CaPd₇ (space group Fm3̄m, No. 225)
functional: HSE12
electronic DOS in a window of about ±0.2 eV centered on the Fermi energy: 0.821 states/eV per atom

Al₅P₂As₂Sb (space group I4̄m2, No. 119)
functional: TASK
remark: doubtful
harmonic average of the effective mass of holes over crystal directions: 0.416 m_e

TaNbBi2O10 (space group Amm2)
functional: HSE06 hybrid DFT
lowest Γ-point phonon frequency excluding acoustic modes (imaginary reported as negative): 38.04 cm-1

SiSnGe₂O₈ (space group Imm2, No. 44)
functional: r2SCAN meta-GGA
me*: 0.28 m_e

Pd5Ge (space group C2/m)
functional: HSE06 hybrid DFT
ΔHf: -0.42 eV atom⁻¹

CaMg₂Cd₂ (space group I4/mmm, No. 139), in the CaMg₂Zn₂ lattice
functional: DFT (PBEsol)
lowest Γ-point phonon frequency excluding acoustic modes (imaginary reported as negative): 76.73 cm-1

SrSc2O4 (space group Ama2), +0.5% biaxial strain in the (010) plane
functional: r2SCAN+SOC
volume: 17.1 Å³ per atom

PdPtIn2 (space group Fm-3m), on the lattice of PdNiIn2
functional: HSE06 hybrid DFT
calculated E_gap: 0.00 eV